Relaxed structures from a DFT study of interstitial Zn at the Ga core of the 30° Shockley partial in GaP (F-43m)

They can include metastable forms and reference structures, such as a clean host or a free molecule. Learned potentials proposed many of the starting structures, and made any amorphous part.

The defect in the perfect supercell (Ga288P288Zn, charge +1, net moment 1 μB), relaxed in r2SCAN:
577
Lattice="20.0321 -18.8864 0 20.0321 18.8864 0 0 0 15.4207" pbc="T T T"
P 20.031 -16.528 0
Ga 22.257 -15.745 0
P 15.583 -13.369 0
P 22.25 -13.385 0
Ga 17.809 -12.587 0
Ga 24.474 -12.607 0
P 11.128 -10.228 0
P 17.805 -10.228 0
P 24.463 -10.247 0
Ga 26.686 -9.488 0
Ga 13.354 -9.442 0
Ga 20.029 -9.444 0
P 13.353 -7.082 0
P 20.025 -7.084 0
P 26.591 -7.125 0
Ga 28.768 -6.357 0
Ga 8.904 -6.295 0
Ga 15.578 -6.296 0
Ga 22.246 -6.294 0
Zn 31.148 -5.5 0
P 8.903 -3.935 0
P 15.579 -3.936 0
P 22.253 -3.935 0
P 28.923 -3.927 0
P 35.621 -3.933 0
Ga 4.455 -3.148 0
Ga 11.129 -3.15 0
Ga 17.804 -3.15 0
Ga 24.475 -3.145 0
Ga 31.162 -2.97 0
P 4.452 -0.788 0
P 11.129 -0.789 0
P 17.806 -0.789 0
P 24.481 -0.786 0
P 37.84 -0.786 0
P 31.16 -0.662 0
Ga 0.004 0 0
Ga 6.678 -0.003 0
Ga 13.354 -0.004 0
Ga 20.03 -0.001 0
Ga 26.703 0.006 0
Ga 33.42 0.035 0
P 6.677 2.358 0
P 13.355 2.357 0
P 20.032 2.359 0
P 26.707 2.364 0
P 33.394 2.384 0
Ga 8.903 3.14 0
Ga 15.581 3.141 0
Ga 22.256 3.148 0
Ga 28.929 3.158 0
Ga 35.623 3.161 0
P 8.902 5.504 0
P 15.583 5.503 0
P 22.258 5.508 0
P 28.933 5.515 0
Ga 11.129 6.28 0
Ga 17.809 6.291 0
Ga 24.483 6.296 0
Ga 31.16 6.3 0
P 11.129 8.646 0
P 17.809 8.653 0
P 24.484 8.656 0
Ga 13.358 9.416 0
Ga 20.037 9.441 0
Ga 26.71 9.445 0
P 13.369 11.793 0
P 20.037 11.802 0
P 26.71 11.805 0
Ga 15.606 12.595 0
Ga 22.264 12.591 0
P 22.26 14.951 0
Ga 17.82 15.742 0
Ga 18.922 -15.738 1.928
P 18.917 -13.379 1.928
P 25.593 -13.382 1.928
Ga 14.468 -12.587 1.929
Ga 21.142 -12.594 1.929
P 14.467 -10.228 1.928
P 21.139 -10.233 1.929
P 27.816 -10.237 1.929
Ga 10.016 -9.442 1.928
Ga 16.692 -9.443 1.928
Ga 23.362 -9.449 1.932
P 10.016 -7.082 1.927
P 16.69 -7.083 1.928
P 23.346 -7.087 1.935
P 30.041 -7.092 1.936
Ga 12.241 -6.296 1.928
Ga 18.913 -6.296 1.929
P 5.566 -3.935 1.928
P 12.241 -3.936 1.928
P 18.917 -3.936 1.928
P 25.589 -3.934 1.929
P 32.28 -3.926 1.937
Ga 7.792 -3.149 1.928
Ga 14.467 -3.15 1.928
Ga 21.14 -3.147 1.929
Ga 27.807 -3.138 1.946
Ga 34.523 -3.138 1.929
P 1.114 -0.788 1.928
P 7.79 -0.788 1.928
P 14.467 -0.789 1.928
P 21.143 -0.788 1.928
P 27.818 -0.781 1.929
P 34.502 -0.781 1.929
Ga 3.341 -0.002 1.928
Ga 10.016 -0.004 1.928
Ga 16.693 -0.004 1.927
Ga 23.366 0.002 1.928
Ga 36.734 0.005 1.929
P 3.338 2.359 1.928
P 10.016 2.358 1.928
P 16.694 2.357 1.927
P 23.37 2.361 1.928
P 30.043 2.385 1.935
P 36.727 2.363 1.928
Ga 5.564 3.142 1.928
Ga 12.242 3.14 1.928
Ga 18.919 3.145 1.927
Ga 25.593 3.151 1.929
Ga 32.276 3.158 1.932
P 12.243 5.503 1.928
P 18.92 5.506 1.927
P 25.596 5.51 1.928
P 32.274 5.515 1.929
Ga 7.788 6.284 1.928
Ga 14.47 6.283 1.928
Ga 21.146 6.294 1.927
Ga 27.82 6.3 1.928
P 14.473 8.649 1.929
P 21.147 8.655 1.927
P 27.822 8.659 1.928
Ga 10.013 9.417 1.929
Ga 16.701 9.437 1.928
Ga 23.373 9.443 1.927
P 16.701 11.8 1.929
P 23.374 11.803 1.927
Ga 18.93 12.591 1.928
Ga 25.599 12.591 1.927
P 18.924 14.951 1.929
Ga 21.151 15.739 1.928
Ga 25.556 -6.291 1.957
Ga 30.029 0.036 1.956
Ga 32.354 -6.353 2.059
P 20.033 -16.526 3.856
Ga 22.259 -15.74 3.856
P 15.579 -13.377 3.856
P 22.256 -13.38 3.856
Ga 17.805 -12.591 3.856
Ga 24.482 -12.596 3.856
P 11.128 -10.228 3.856
P 17.803 -10.231 3.856
P 24.48 -10.233 3.856
Ga 13.354 -9.442 3.856
Ga 20.027 -9.445 3.857
Ga 26.703 -9.449 3.858
P 13.353 -7.082 3.855
P 20.021 -7.085 3.858
P 26.702 -7.086 3.858
Ga 8.904 -6.295 3.855
Ga 15.578 -6.296 3.856
Ga 22.241 -6.296 3.863
Ga 28.92 -6.29 3.873
P 8.903 -3.935 3.855
P 15.579 -3.936 3.855
P 22.253 -3.935 3.856
P 28.931 -3.932 3.861
P 35.619 -3.934 3.859
Ga 4.455 -3.148 3.855
Ga 11.129 -3.15 3.855
Ga 17.804 -3.15 3.855
Ga 24.475 -3.144 3.86
Ga 31.15 -3.136 3.873
P 4.452 -0.788 3.855
P 11.129 -0.789 3.855
P 17.806 -0.79 3.855
P 24.48 -0.785 3.856
P 31.16 -0.78 3.858
P 37.841 -0.786 3.856
Ga 0.005 0.001 3.856
Ga 6.679 -0.003 3.855
Ga 13.354 -0.004 3.855
Ga 20.03 -0.001 3.855
Ga 26.702 0.006 3.86
Ga 33.389 0.007 3.859
P 6.677 2.358 3.856
P 13.355 2.357 3.855
P 20.032 2.359 3.855
P 26.707 2.365 3.856
P 33.387 2.364 3.857
Ga 8.903 3.141 3.856
Ga 15.581 3.14 3.855
Ga 22.256 3.147 3.855
Ga 28.929 3.162 3.863
Ga 35.614 3.15 3.856
P 8.902 5.504 3.856
P 15.583 5.502 3.855
P 22.258 5.508 3.855
P 28.933 5.518 3.858
Ga 11.129 6.284 3.856
Ga 17.809 6.29 3.855
Ga 24.483 6.296 3.855
Ga 31.16 6.3 3.857
P 11.13 8.649 3.859
P 17.81 8.652 3.855
P 24.485 8.656 3.855
Ga 13.365 9.399 3.869
Ga 20.037 9.441 3.855
Ga 26.71 9.445 3.855
P 13.412 11.762 3.943
P 20.038 11.802 3.855
P 26.711 11.805 3.855
Ga 15.625 12.595 3.869
Ga 22.264 12.591 3.855
P 22.261 14.951 3.856
Ga 17.817 15.742 3.857
Ga 18.921 -15.738 5.783
P 18.918 -13.378 5.783
P 25.595 -13.38 5.783
Ga 14.467 -12.59 5.783
Ga 21.144 -12.593 5.783
P 14.466 -10.23 5.783
P 21.142 -10.232 5.783
P 27.821 -10.233 5.783
Ga 10.015 -9.441 5.783
Ga 16.691 -9.444 5.784
Ga 23.366 -9.445 5.784
P 10.015 -7.082 5.783
P 16.688 -7.084 5.784
P 23.365 -7.084 5.784
P 30.047 -7.086 5.785
Ga 12.24 -6.296 5.783
Ga 18.911 -6.296 5.785
Ga 25.587 -6.295 5.787
Ga 32.267 -6.291 5.812
P 5.566 -3.935 5.783
P 12.241 -3.936 5.783
P 18.916 -3.936 5.783
P 25.592 -3.935 5.784
P 32.276 -3.934 5.786
Ga 14.466 -3.15 5.783
Ga 7.792 -3.149 5.783
Ga 21.139 -3.147 5.784
Ga 27.813 -3.142 5.789
Ga 34.504 -3.144 5.785
P 1.115 -0.787 5.783
P 7.791 -0.788 5.783
P 14.467 -0.79 5.783
P 21.142 -0.787 5.783
P 27.82 -0.784 5.784
P 34.501 -0.785 5.783
Ga 3.341 -0.001 5.783
Ga 10.016 -0.004 5.783
Ga 16.693 -0.005 5.782
Ga 23.366 0.002 5.784
Ga 30.043 0.007 5.787
Ga 36.729 0.003 5.784
P 3.339 2.36 5.783
P 10.016 2.358 5.783
P 16.695 2.355 5.782
P 23.369 2.361 5.783
P 30.046 2.366 5.784
P 36.726 2.361 5.783
Ga 5.565 3.145 5.783
Ga 12.242 3.14 5.783
Ga 18.919 3.144 5.782
Ga 25.593 3.151 5.784
Ga 32.273 3.152 5.784
P 12.243 5.503 5.784
P 18.921 5.505 5.782
P 25.595 5.51 5.783
P 32.273 5.51 5.783
Ga 7.788 6.29 5.784
Ga 14.473 6.276 5.787
Ga 21.147 6.293 5.782
Ga 27.819 6.302 5.785
P 14.479 8.637 5.794
P 21.148 8.654 5.782
P 27.821 8.66 5.784
Ga 10.013 9.437 5.785
Ga 16.703 9.435 5.785
Ga 23.374 9.443 5.782
P 16.714 11.799 5.794
P 23.376 11.803 5.782
Ga 18.938 12.591 5.787
Ga 25.6 12.592 5.782
P 18.924 14.951 5.784
Ga 21.151 15.74 5.783
P 20.033 -16.526 7.71
Ga 22.259 -15.74 7.71
P 15.58 -13.378 7.71
P 22.257 -13.379 7.71
Ga 17.806 -12.591 7.71
Ga 24.482 -12.594 7.71
P 11.128 -10.229 7.71
P 17.804 -10.231 7.71
P 24.482 -10.232 7.71
Ga 13.353 -9.443 7.71
Ga 20.029 -9.444 7.71
Ga 26.705 -9.447 7.71
P 13.352 -7.083 7.71
P 20.028 -7.084 7.71
P 26.706 -7.085 7.71
Ga 8.904 -6.295 7.71
Ga 15.575 -6.296 7.71
Ga 22.251 -6.296 7.71
Ga 28.927 -6.294 7.71
P 8.903 -3.935 7.71
P 15.578 -3.936 7.71
P 22.254 -3.936 7.71
P 28.933 -3.934 7.71
P 35.617 -3.934 7.71
Ga 4.455 -3.147 7.71
Ga 11.129 -3.15 7.71
Ga 17.803 -3.149 7.71
Ga 24.476 -3.145 7.71
Ga 31.156 -3.142 7.711
P 4.453 -0.787 7.71
P 11.129 -0.789 7.71
P 17.805 -0.789 7.71
P 24.48 -0.786 7.71
P 31.161 -0.784 7.711
P 37.84 -0.786 7.71
Ga 0.003 0.001 7.71
Ga 6.679 -0.002 7.71
Ga 13.354 -0.005 7.71
Ga 20.029 -0.001 7.71
Ga 26.703 0.005 7.71
Ga 33.387 0.004 7.71
P 6.678 2.359 7.71
P 13.355 2.356 7.71
P 20.031 2.359 7.71
P 26.707 2.363 7.71
P 33.387 2.363 7.71
Ga 8.903 3.143 7.71
Ga 15.583 3.135 7.71
Ga 22.256 3.148 7.71
Ga 35.614 3.15 7.71
Ga 28.932 3.153 7.711
P 8.903 5.506 7.71
P 15.588 5.494 7.71
P 22.258 5.508 7.71
P 28.933 5.512 7.71
Ga 11.128 6.287 7.71
Ga 17.811 6.288 7.71
Ga 24.483 6.297 7.71
Ga 31.159 6.298 7.71
P 17.814 8.65 7.71
P 11.129 8.651 7.71
P 24.484 8.657 7.71
Ga 13.355 9.431 7.71
Ga 20.04 9.44 7.71
Ga 26.709 9.447 7.71
P 13.365 11.796 7.71
P 20.047 11.801 7.71
P 26.71 11.806 7.71
Ga 15.591 12.593 7.71
Ga 22.27 12.591 7.71
P 22.262 14.952 7.71
Ga 17.813 15.741 7.71
Ga 18.921 -15.738 9.638
P 18.918 -13.379 9.638
P 25.596 -13.38 9.638
Ga 14.467 -12.59 9.637
Ga 21.144 -12.593 9.638
P 14.466 -10.23 9.638
P 21.142 -10.232 9.638
P 27.821 -10.233 9.637
Ga 10.015 -9.441 9.638
Ga 16.691 -9.444 9.637
Ga 23.366 -9.445 9.637
P 10.015 -7.082 9.638
P 16.688 -7.084 9.637
P 23.365 -7.084 9.637
P 30.048 -7.086 9.635
Ga 12.24 -6.296 9.638
Ga 18.911 -6.296 9.636
Ga 25.587 -6.295 9.634
Ga 32.267 -6.292 9.608
P 5.566 -3.935 9.638
P 12.241 -3.936 9.638
P 18.916 -3.936 9.638
P 25.592 -3.935 9.637
P 32.277 -3.934 9.635
Ga 14.466 -3.15 9.638
Ga 7.792 -3.149 9.638
Ga 21.139 -3.147 9.637
Ga 27.813 -3.142 9.632
Ga 34.504 -3.144 9.635
P 1.115 -0.787 9.638
P 7.791 -0.788 9.638
P 14.467 -0.79 9.638
P 21.142 -0.787 9.638
P 27.82 -0.784 9.637
P 34.501 -0.785 9.638
Ga 3.341 -0.001 9.638
Ga 10.016 -0.004 9.638
Ga 16.693 -0.005 9.639
Ga 23.366 0.002 9.637
Ga 30.043 0.007 9.634
Ga 36.729 0.002 9.637
P 3.339 2.36 9.638
P 10.016 2.358 9.638
P 16.695 2.355 9.639
P 23.369 2.361 9.638
P 30.047 2.366 9.637
P 36.726 2.361 9.638
Ga 5.565 3.145 9.638
Ga 12.242 3.14 9.638
Ga 18.919 3.144 9.639
Ga 25.593 3.151 9.637
Ga 32.273 3.152 9.637
P 12.243 5.503 9.637
P 18.921 5.505 9.639
P 25.595 5.51 9.638
P 32.273 5.51 9.638
Ga 7.788 6.29 9.637
Ga 14.473 6.276 9.633
Ga 21.147 6.293 9.639
Ga 27.819 6.302 9.636
P 14.479 8.637 9.627
P 21.148 8.654 9.639
P 27.821 8.66 9.637
Ga 10.013 9.437 9.635
Ga 16.703 9.435 9.636
Ga 23.374 9.443 9.639
P 16.714 11.798 9.627
P 23.376 11.803 9.639
Ga 18.938 12.591 9.633
Ga 25.601 12.592 9.639
P 18.924 14.951 9.637
Ga 21.151 15.74 9.638
Ga 28.92 -6.29 11.548
Ga 31.15 -3.137 11.548
P 13.413 11.762 11.477
P 20.033 -16.526 11.565
Ga 22.259 -15.74 11.565
P 15.579 -13.377 11.565
P 22.256 -13.38 11.565
Ga 17.805 -12.591 11.565
Ga 24.482 -12.596 11.565
P 11.128 -10.228 11.565
P 17.803 -10.231 11.565
P 24.48 -10.233 11.564
Ga 13.354 -9.442 11.565
Ga 20.027 -9.445 11.564
Ga 26.703 -9.449 11.562
P 13.353 -7.082 11.565
P 20.021 -7.085 11.563
P 26.702 -7.086 11.563
Ga 8.904 -6.295 11.566
Ga 15.578 -6.296 11.565
Ga 22.241 -6.296 11.558
P 8.903 -3.935 11.566
P 15.579 -3.936 11.566
P 22.253 -3.935 11.565
P 28.931 -3.932 11.56
P 35.618 -3.935 11.562
Ga 4.455 -3.148 11.566
Ga 11.129 -3.15 11.566
Ga 17.804 -3.15 11.566
Ga 24.475 -3.145 11.561
P 4.452 -0.788 11.565
P 11.129 -0.789 11.566
P 17.806 -0.79 11.566
P 24.48 -0.786 11.565
P 31.16 -0.78 11.563
P 37.841 -0.786 11.565
Ga 0.005 0.001 11.565
Ga 6.679 -0.003 11.565
Ga 13.354 -0.004 11.566
Ga 20.03 -0.001 11.566
Ga 26.702 0.006 11.561
Ga 33.389 0.007 11.562
P 6.677 2.358 11.565
P 13.355 2.357 11.565
P 20.032 2.359 11.566
P 26.707 2.365 11.565
P 33.387 2.364 11.565
Ga 8.903 3.142 11.565
Ga 15.581 3.14 11.566
Ga 22.256 3.147 11.566
Ga 28.929 3.162 11.558
Ga 35.614 3.15 11.565
P 8.902 5.504 11.565
P 15.583 5.502 11.565
P 22.259 5.508 11.566
P 28.933 5.518 11.563
Ga 11.129 6.284 11.565
Ga 17.809 6.29 11.566
Ga 24.483 6.296 11.566
Ga 31.16 6.3 11.564
P 11.13 8.649 11.562
P 17.81 8.652 11.565
P 24.485 8.656 11.566
Ga 13.365 9.398 11.551
Ga 20.037 9.441 11.566
Ga 26.71 9.445 11.566
P 20.038 11.802 11.565
P 26.711 11.805 11.566
Ga 15.626 12.595 11.552
Ga 22.264 12.591 11.566
P 22.261 14.951 11.565
Ga 17.817 15.742 11.565
Ga 32.353 -6.353 13.361
Ga 18.922 -15.738 13.492
P 18.917 -13.379 13.493
P 25.594 -13.382 13.493
Ga 14.468 -12.587 13.492
Ga 21.142 -12.594 13.492
P 14.467 -10.228 13.493
P 21.139 -10.233 13.492
P 27.817 -10.236 13.492
Ga 10.016 -9.442 13.493
Ga 16.692 -9.443 13.493
Ga 23.362 -9.45 13.489
P 10.016 -7.082 13.493
P 16.69 -7.083 13.493
P 23.346 -7.087 13.486
P 30.041 -7.092 13.484
Ga 12.241 -6.296 13.493
Ga 18.913 -6.296 13.492
Ga 25.556 -6.291 13.465
P 5.566 -3.935 13.493
P 12.241 -3.936 13.493
P 18.917 -3.936 13.493
P 25.588 -3.934 13.492
P 32.28 -3.926 13.485
Ga 7.792 -3.149 13.493
Ga 14.467 -3.15 13.493
Ga 21.14 -3.147 13.492
Ga 27.807 -3.138 13.476
Ga 34.523 -3.138 13.492
P 1.114 -0.788 13.493
P 7.79 -0.788 13.493
P 14.467 -0.789 13.493
P 21.143 -0.788 13.493
P 27.818 -0.781 13.492
P 34.502 -0.781 13.492
Ga 3.341 -0.002 13.493
Ga 10.016 -0.004 13.493
Ga 16.693 -0.004 13.493
Ga 23.366 0.002 13.493
Ga 30.029 0.036 13.465
Ga 36.733 0.005 13.492
P 3.338 2.359 13.493
P 10.016 2.358 13.493
P 16.694 2.357 13.494
P 23.37 2.361 13.493
P 30.043 2.385 13.486
P 36.727 2.363 13.493
Ga 5.564 3.142 13.493
Ga 12.242 3.14 13.493
Ga 18.919 3.145 13.493
Ga 25.593 3.151 13.492
Ga 32.276 3.158 13.489
P 12.243 5.503 13.492
P 18.921 5.506 13.493
P 25.596 5.51 13.493
P 32.274 5.515 13.492
Ga 7.788 6.284 13.492
Ga 14.47 6.283 13.493
Ga 21.146 6.294 13.493
Ga 27.82 6.3 13.492
P 14.473 8.648 13.491
P 21.147 8.655 13.493
P 27.822 8.659 13.493
Ga 10.014 9.416 13.492
Ga 16.701 9.437 13.492
Ga 23.373 9.443 13.493
P 16.702 11.8 13.491
P 23.374 11.803 13.493
Ga 18.931 12.591 13.493
Ga 25.599 12.591 13.493
P 18.924 14.951 13.492
Ga 21.151 15.739 13.493
